DFT results

crystal & symmetry & method & remark & ΔHf [eV/atom] \\
\hline
CeNI & P4/nmm & MACE-MPA-0+D3(BJ) (machine-learned potential) & - & -1.82 \\
Hg2GeTe4 & I-4 & r2SCAN+SOC & - & -0.17 \\
monoclinic Ag3InGa2Te6 & C2 & BEEF-vdW & - & -0.26 \\
SrPdZn4 & F-43m & MS0 & - & -0.28 \\
cubic NaAg2AlF6 & Fm-3m & PBEsol & - & -2.30 \\
triclinic TaN2F4 & P-1 & vdW-DF2 & doubtful: the cell's symmetry or starting geometry may have kept it from a lower structure & -2.22 \\
orthorhombic niobium phosphide & Cmcm & r2SCAN+SOC & - & -0.82 \\
TaMoIr2 & Pmmm & r²SCAN & - & -0.48 \\
triclinic CuC2NH2Br & P-1 & PBEsol+D3 & - & -0.12 \\
Mg6Zn2N & Fm-3m & PET-OMat-S (machine-learned potential) & - & -0.25 \\
monoclinic CaBi2O4 & C2/m & PBEsol & - & -1.77 \\
tetragonal Au3GaSb2 & I4/mmm & HSE06 & doubtful: it includes the strain energy of another functional's geometry & -0.02 \\
tetragonal CuIn5S4Se4 & P-42m & PBEsol & - & -0.50 \\
hexagonal Nb4N2SnS & P-6m2 & PBEsol & - & -0.90 \\
monoclinic CaSnBr4 & C2/m & LDA & - & -1.73 \\
rhombohedral Ti2TaVC4 & R-3m & r²SCAN & - & -0.88 \\
BaAlAu2Ga & I-4m2 & PBEsol & - & -0.60 \\
LaMo2Si2C & P4/mmm & OFR2 & - & -0.54 \\
tetragonal Ca4Mn4Sn3Ge & I4mm & HSE06 & not the ground state; doubtful & -0.48 \\
tetragonal MnTlSn & I4mm & WC & doubtful: it includes the strain energy of another functional's geometry & 0.35 \\
CaAgYZn & P4mm & SOGGA & - & -0.27 \\
cubic TiRu3 & Pm-3m & PBEsol & - & -0.19 \\
monoclinic ordered CdS0.8Se0.2 & Cm & PBEsol & - & -0.63 \\
rhombohedral Al7N2P5 & R3m & r2SCAN+D4 & - & -0.71 \\